## α-Al2O3 [R-3c], Ge on Al's site next to a vacancy of Al, charge -1, spin 1/2, about C1 symmetry, nucleus: O with 3 Al at 1.87 to 1.99 Å, with the most spin
DFT-HSE06 results
¹⁷O Fermi contact term: -53.4 MHz
axial component of the ¹⁷O hyperfine tensor, (A∥ − A_iso)/2: -124 MHz
nuclear quadrupole coupling constant of ¹⁷O: -13.1 MHz
η: 0.21
Voronoi spin population of the atom: 0.804 electrons
l = 0 projected spin population in the atom's PAW sphere: 0.013 electrons

## low quartz (silica), interstitial Ag (Agᵢ), charge +2, spin 1/2, about C2 symmetry, nucleus: O with 2 Si at 1.64 to 1.66 Å and 1 Ag at 2.41 Å, 2.41 Å from the atom with the most spin, mean of 2 alike
DD-PBE0 on HSE06 geometries results
¹⁷O Fermi contact term: -20.6 MHz
axial component of the ¹⁷O hyperfine tensor, (A∥ − A_iso)/2: -8.41 MHz
nuclear quadrupole coupling constant of ¹⁷O: -4.91 MHz
Voronoi spin population of the atom: 0.042 electrons

## monoclinic HfO2 [P21/c], interstitial Co, charge +2, spin 1/2, about Ci symmetry, nucleus: O with 1 Co at 1.87 Å and 3 Hf at 2.14 to 2.19 Å, 1.87 Å from the atom with the most spin, mean of 2 alike
DFT-HSE06 results
¹⁷O Fermi contact term: -0.55 MHz
axial component of the ¹⁷O hyperfine tensor, (A∥ − A_iso)/2: -2.66 MHz
nuclear quadrupole coupling constant of ¹⁷O: -3.57 MHz
η: 0.44
Voronoi spin population of the atom: -0.008 electrons
PAW-sphere p spin population of the atom: -0.009 electrons

## bixbyite In2O3 [Ia-3], N on O's site next to interstitial F, charge -1, spin 1/2, about C1 symmetry, nucleus: O with 4 In at 2.13 to 2.23 Å, 2.87 Å from the atom with the most spin
r2SCAN on HSE06 geometries results
remark: a lower, rearranged state exists; in a test radical the isotropic part was over 25% off the all-electron value
¹⁷O Fermi contact term: -10.6 MHz
axial component of the ¹⁷O hyperfine tensor, (A∥ − A_iso)/2: -8.04 MHz